Simulation summary

According to HSE06 (relaxed in HSE06), interstitial H in amorphous In-Al-Zn oxide (In:Al:Zn = 3:1:2) (154-atom sample no. 5) (remark: a learned potential made the glass; the activation energy is too high, to judge by measurements on In-Ga-Zn oxides) has a long-range migration barrier from the lowest-energy site, charge state +1 of 1.30 eV.
At the HISS level, interstitial H in amorphous In-Ga-Sn-Zn oxide (In:Ga:Sn:Zn = 2:1:1:2) (145-atom sample no. 3) (remark: a learned potential made the glass; the activation energy is too high, to judge by measurements on In-Ga-Zn oxides) shows a long-range migration barrier from the lowest-energy site, charge state +1 of 1.26 eV.